DFT results

Crystal & Symmetry & System & Functional & Remark & Result \\
\hline
dried amorphous SiO$_{2}$ with 1.4 × 10¹⁴ free OH/cm² and strained, exposed surface Si & - & B2H6 adsorbed, 1.45 nm² surface unit cell & transition-state theory on optB88-vdW//r2SCAN+rVV10 & not checked against measurements; one patch of a glass that a learned potential made; the slab has a lower form & Arrhenius activation energy of molecular desorption at 250 °C 0.41 eV; log10 of the molecular desorption rate constant in s⁻¹ at 150 °C 9.4; log10 of the molecular desorption rate constant in s⁻¹ at 250 °C 10.4; log10 of the molecular desorption rate constant in s⁻¹ at 350 °C 11.0; log10 of the molecular desorption rate constant in s⁻¹ at 450 °C 11.4 \\
beryllium & P6$_{3}$/mmc, No. 194 & cleavage along the (11$\bar{2}$0) plane, cleaved between atomic layers spaced 1.13 Å apart & r²SCAN & - & areal density of broken bonds 85.8 per nm²; longitudinal stiffness coefficient C$_{nnnn}$ along the plane normal n 325 GPa \\